Simulation summary

We ran PET-OMAD-S (machine-learned potential) on YNbO4 [P21/c] (under uniaxial strain of -2.4% in the [001] direction) and found that its strain energy is 3.119 meV per atom and its σ_uniaxial (tensile > 0) is -3.189 GPa.
When NiCu9 [P-6m2] (under uniaxial strain of +2% in the [11-20] direction) is calculated with EAM (force field), the strain energy is 1.705 meV per atom and the σ_uniaxial (tensile > 0) is 2.186 GPa.